Calculated properties

Within PET-OMAD-S+D3(BJ) (machine-learned potential), ZnAlAsS (11-20) [R3m, #160] (t_film = 3.9 Å) is found to have a γ_surf of 0.77 J/m^2.
Within DFT-PBEsol, the (001) surface of UMoC2 [Pnma] (11.0 Å film) is found to have a γ_surf of 3.32 J/m^2.
The (001) face of barium indium arsenide BaInAs [Pnma, #62] (t_film = 9.5 Å) was studied in DFT-HSE06 (remark: doubtful: it includes the strain energy of another functional's geometry), where its γ_surf equals 0.48 J/m^2.
Within DFT-PBEsol, the (101) surface of Ti2VIr3 [P4/mmm] (11.0 Å film) is found to have a γ_surf of 2.64 J/m^2.
Within DFT-r2SCAN, the (110) face of Mn-Rh-Ga compound MnRh2Ga [Fm-3m, #225] (t_film = 6.3 Å) is found to have a γ_surf of 1.94 J/m^2.
Within N12, the (11-20) surface of KPtF6 [R-3] (7.4 Å film) (remark: doubtful: it includes the strain energy of another functional's geometry) is found to have a γ_surf of 0.02 J/m^2.
The (100) face of La-Co-Ga compound LaCo2Ga5 [Immm, #71] (t_film = 7.9 Å) was studied in DFT-PBEsol, where its γ_surf equals 1.44 J/m^2.
The (11-20) face of Co-Pd-Ni compound Co3PdNi2 [P3m1, #156] (t_film = 5.1 Å) was studied in MACE-MPA-0 (machine-learned potential), where its γ_surf equals 2.09 J/m^2.